First-principles data

| Compound | Case | Functional | Remark | Arrhenius activation energy of desorption of the gaseous product (250 °C) [eV] | Log10 of the prefactor of desorption of the gaseous product in s⁻¹ (250 °C) | Log10 of the rate constant of desorption of the gaseous product in s⁻¹ (250 °C) |
|---|---|---|---|---|---|---|
| amorphous HfO$_2$ with 6.7 × 10¹⁴ F atoms/cm² | reaction Ru(dmbd)(CO)3 → Ru(dmbd)(CO)2* + CO (Ru(dmbd)(CO)3 = tricarbonyl(2,3-dimethylbutadiene)ruthenium), 1.19 nm² supercell, gas pressure 10 Pa | transition-state theory on r²SCAN+rVV10 | not checked against measurements; one patch of a glass that a learned potential made; the slab has a lower form | 0.48 | 15.7 | 11.1 |